Simulation summary

Within optB86b-vdW, W2MoTe6 (Cmcm) is found to have a mean atomic volume of 25.4 Å³/atom.
The (0001) surface of Li4CaAs2 (R-3m) was studied in r2SCAN (remark: on (0001), N next to Li, H to As and Li), where its r2SCAN NH3(g) dissociative chemisorption barrier equals 0.63 eV, its r2SCAN E_act for NH3_ads dissociation equals 1.22 eV and its r²SCAN transition state energy for dissociative chemisorption of NH3 equals 0.63 eV.
Within r2SCAN, Rb2Pd3Se4 (Fmmm) is found to have a mean atomic volume of 27.5 Å³/atom.
Within HSE06, ThLaGeSi3 (Imm2, orthorhombic) is found to have a magnetization M of 0.00 μB per atom.